Simulation summary

We ran DFT (PBE) on Cu2GaAlO4(010) in No. 12 (4.4 Å film) and found that its ionization potential is 4.8 eV.
We ran DFT (PBEsol) on ZrTa4C5(100) in No. 12 (9.1 Å film) and found that its DOS near E_F (about ±0.2 eV) is 0.424 states/eV per atom.
When the (110) surface of zinc-blende ZnS in F-43m (7.7 Å film) is calculated with LAK (remark: doubtful: it includes the strain energy of another functional's geometry), the surface energy per unit area is 0.6 J/m2.
When a neutral iodine-on-mercury antisite in ordered Mg0.5Hg0.5I2 in No. 11 (24-atom cell, from the pure elements) is calculated with PBE+D3(BJ), the formation energy E_f is 1.3 eV.
We ran DFT (PBE) on TaNbAs3P in No. 8 and found that its V/N is 18 Å3/atom.
When Fe2Co(110) in No. 67 (4.6 Å film) is calculated with DFT (PBE), the surface energy per unit area is 2.5 J/m2.
When Ti2PtNiSi4 in No. 6 is calculated with r2SCAN meta-GGA (remark: doubtful: it includes the strain energy of another functional's geometry), the ΔH_f is -0.5 eV atom⁻¹.
When ordered K0.8Na0.2Cl in No. 12 is calculated with DFT (PBE), the V/N is 30 Å3/atom.